Calculated properties

compound & case & theory & remark & shortest adsorbate–surface B–O distance (B of the adsorbate, O of the surface) [Å] & shortest adsorbate–surface Cl–H distance (Cl of the adsorbate, H of the surface) [Å] & maximum relative elongation of the molecule's B–Cl bonds on adsorption [%] & net QTAIM (Bader) charge of the adsorbed species [e] \\
\hline
dried amorphous SiO2, with strained, exposed Si and 1.4 free OH per nm² & BCl3 adsorbed, 1.45 nm² cell & r²SCAN+rVV10 & one patch of a glass that a learned potential made; the slab has a lower form & 1.61 & 2.48 & 6 & -0.03 \\